Computed values

Task: estimate the r²SCAN+rVV10 result for the ligand transfer F* + HfCl4 → Cl* + HfFCl3, which hands Cl to a top Zn atom (originally bonded to 4 F and 1 O) on surface-fluorinated wurtzite ZnO(10-10), θ(F) = 11.9 nm⁻² (surface unit cell of 1.34 nm²) (remark: the saddle may be that of another motion; the surface is metastable, as it has a lower form).
Answer: Cl-Zn separation at the saddle point (bond formed in the reaction) 2.31 Å, Hf-F separation at the saddle point (bond formed in the reaction) 2.18 Å, Hf-Cl separation at the saddle point (bond broken in the reaction) 3.33 Å, F-Zn distance at the transition state, a bond that the reaction breaks, shorter of two 2.04 Å, r‡(F-Zn), longer of two cleaved bonds 2.10 Å and lower bound on the imaginary frequency of the transition state 39 cm⁻¹